Computed values

Compound, Symmetry, Theory, Result
NaAlSi, P-6m2, WC, density of states within about 0.2 eV of the Fermi energy 0.246 states/eV per atom; mean Fermi velocity ⟨v_F⟩ 5.182 10⁵ m/s
TaWSi2C4, "P3m1, #156", r2SCAN, crystal density 8.216 g/cm³; avg. NN distance r_NN 1.943 Å; lattice parameter a 3.150 Å; c-axis length 11.03 Å; average Ta-site bond length (4 nearest neighbors) 2.055 Å